DFT results

| Formula | Case | Theory | Remark | log10 of the ZPE-corrected reverse rate constant in s⁻¹ at 125 °C | log10 of the ZPE-corrected reverse rate constant in s⁻¹ at 400 °C |
|---|---|---|---|---|---|
| oxygen vacancy near the Al₂O₃/Al₀.₂₅Ga₀.₇₅N(0001) interface | 1.7 Å into the amorphous Al2O3 from interface 2, the N face, (000-1), of Al0.25Ga0.75N against Al2O3, total charge +1, reaction: H in the O vacancy → the vacancy + H on a nearby anion | HSE06 + transition-state theory with a kT/h prefactor | one path at one site in one model; a higher saddle may be missing; the products have a lower arrangement; not checked against measurements | 4.8 | 8.3 |
| SiO₂/Si₀.₅Ge₀.₅(001) interface with the Si₀.₅Ge₀.₅ strained to Si | Si dangling bond (backed by two Si and one Ge, a centre of the Pb family) near the interface, 0.9 Å into the Si0.5Ge0.5 from interface 1, total charge 0, reaction: Si-H + H2O → Si-OH + H2 | HISS + transition-state theory with a kT/h prefactor | one path at one site in one model; not checked against measurements | -12.4 | -1.8 |